DFT results

Task: estimate the GGA-PBEsol result for the Fe-Pt-Ni compound Fe6Pt5Ni in Immm, #71.
Answer: N(E) within ~0.4 eV of EF 0.784 states/eV per atom, spin polarization near the Fermi level -27.40 % and max. atomic spin moment ms 2.855 Bohr magnetons

Task: estimate the GGA-PBEsol result for the titanium oxide Ti3O in R32, #155.
Answer: N(E) within ~0.4 eV of EF 0.726 states/eV per atom

Task: estimate the HISS result for the molybdenum niobium sulfide MoNbS4 in Pmmn, #59.
Answer: N(E) within ~0.4 eV of EF 0.279 states/eV per atom

Q: What does r²SCAN give for AuZn5 in P21/m (-2.25% biaxial strain in the (010) plane, other dimensions held)?
A: The N(E) within ~0.4 eV of EF is 0.238 states/eV per atom, the strain-induced change in total energy is 11.14 meV per atom and the mean in-plane stress (negative in compression) is -5.193 GPa.

Task: estimate the rVV10 result for the hafnium tantalum tungsten sulfide Hf2TaWS8 in P3m1, #156.
Answer: N(E) within ~0.4 eV of EF 0.336 states/eV per atom, VRH shear modulus G 29.02 GPa, polycrystalline Young's modulus (Hill) 71.36 GPa, elastic stiffness c11 144.8 GPa, elastic stiffness c12 29.91 GPa and elastic stiffness c13 13.23 GPa

Task: estimate the rev-vdW-DF2 result for Al2Ag2NiRhTi2 in P-4m2, #115.
Answer: N(E) within ~0.4 eV of EF 0.657 states/eV per atom

Task: estimate the GGA-PBEsol result for LaY2O4 in Cmcm (-1.5% biaxial strain in the (001) plane) (remark: doubtful: the average over energy may be far from the value at the Fermi level itself, and can even change the other way).
Answer: N(E) within ~0.4 eV of EF 0.218 states/eV per atom

Task: estimate the TPSS result for the zirconium cobalt nickel silicide Zr4Co3NiSi4 in Pm, #6 (+2.25% shear strain between [010] and [001]).
Answer: N(E) within ~0.4 eV of EF 0.692 states/eV per atom